First-principles data

- α-cristobalite SiO2(101) with 4.9 Cl per nm², bis(cyclopentadienyl)ruthenium adsorbed, 1.63 nm² cell: r²SCAN+rVV10 supercell dipole moment change due to adsorption, positive when the positive end points to the vacuum 0.06 e Å, shift in the adsorption energy due to zero-point vibrations 0.02 eV, entropy change on adsorption (harmonic approximation, 250 °C, 1 bar) -159 J/(mol K)
- aminated monoclinic HfO$_2$(001) with 3.8 × 10¹⁴ cm⁻² bridging NH$_2$ and 3.8 × 10¹⁴ cm⁻² bridging OH, Mo(CO)6 adsorbed, lateral cell area: 1.06 nm²: r²SCAN+rVV10 (remark: the slab has a lower form) supercell dipole moment change due to adsorption, positive when the positive end points to the vacuum 0.08 e Å, shift in the adsorption energy due to zero-point vibrations 0.02 eV, entropy change on adsorption (harmonic approximation, 250 °C, 1 bar) -172 J/(mol K)